Simulation summary

r²SCAN gives VWBC in Pmn2₁, no. 31 (superlattice with a 1 + 1 repeat) a mean distance from B to its 6 nearest neighbours of 2.346 Å.